Simulation summary

r²SCAN+rVV10 gives the La1 P3 Zn3(10-10) surface (space group P63/mmc, hexagonal) a valence band maximum below the vacuum level of 4.49 eV. r²SCAN+rVV10 predicts that the CuAu-ordered GaSb0.5As0.5(112) surface (space group P-4m2, tetragonal) has a valence band maximum below the vacuum level of 4.86 eV. r2SCAN predicts that the alpha-Mg2P2O7(110) surface has a valence band maximum below the vacuum level of 7.57 eV. r²SCAN+rVV10 predicts that the O4 P1 Sb1(100) surface (space group P21/m, monoclinic) has a valence band maximum below the vacuum level of 6.59 eV. r2SCAN predicts that the Ge1 Mn2 O6(0001) surface (space group P-31m, trigonal) has a valence band maximum below the vacuum level of 8.25 eV. r2SCAN predicts that the (100) surface of Tb2SiO5 (space group P21/c) (remark: 4f levels left out) has a valence band maximum below the vacuum level of 5.73 eV. r2SCAN predicts that the Au1 Hf2 O12 P3(01-12) surface (space group R-3c, rhombohedral) has a valence band maximum below the vacuum level of 7.13 eV. r2SCAN gives the (100) surface of YZnWO5 (space group Pbam) a valence band maximum below the vacuum level of 4.59 eV.